DFT results

hybrid DFT (HSE06) predicts that a neutral missing magnesium atom (site 1 of 2) in Cd3Mg2S5 (R3m) (30-atom cell, from the pure elements) (remark: doubtful: it includes the strain energy of another functional's geometry) has an E_form of 6.84 eV.
DFT (PBEsol) predicts that the Sn2AuSb (10-10) surface (R-3m) (3.6 Å film) has a workfunction of 4.37 eV.